Q: What does PBE0-D3(BJ) on r2SCAN+rVV10 geometries give for the reaction Si-H + HF → Si-F + H2 of one molecule with one Si-H bond in hydrogenated amorphous SiCN with 39 atomic percent hydrogen (simulated as Si$_{36}$N$_{22}$C$_{28}$H$_{54}$) (one 1.49 Å bond chosen for a low-energy saddle point, first coordination shell 1 H + 2 N + 1 C around the attacked Si and 1 Si around the leaving H) (remark: not checked against measurements; the glass is a bond-switching model)?
A: The encounter complex energy relative to the infinitely separated molecule and glass is -0.35 eV.